{"formula": "B1 HLi", "xc": "r2SCAN+D4", "lattice parameter a [angstrom]": 3.986, "measured": "a = 4.08 Å (NaCl type, 298 K)"}